{"formula": "reaction HCOOH* → HCO* + OH* on Ru(0001) precovered with 3.1 Me-amd per nm²", "case": "1.59 nm² cell, Me-amd: N,N'-dimethylacetamidinate", "xc": "optB88-vdW//rev-vdW-DF2", "remark": "the same calculation in rev-vdW-DF2 missed its lab check on clean surfaces' barriers; an adsorbed state may be short-lived", "ETS − E(separately adsorbed products) [eV]": 0.98}
{"formula": "the reaction Si2H6* → 2 SiH3* on Si-terminated NbSi2(10-12) precovered with 3.9 N(CH3)2 per nm²", "case": "1.53 nm² cell", "xc": "optB88-vdW//rev-vdW-DF2", "remark": "the same calculation in rev-vdW-DF2 missed its lab check on clean surfaces' barriers; the layer rearranges into a higher form than its reference, and a lower one may exist; an earlier saddle may be higher", "ETS − E(separately adsorbed products) [eV]": 1.02, "transition-state energy relative to the gas-phase reactant [eV]": 0.11}